1. Mg5Pb2Se7 (space group R-3m): r2SCAN+rVV10 incompressibility 63 GPa
2. SrPtB (space group P213): DFT-r2SCAN incompressibility 104 GPa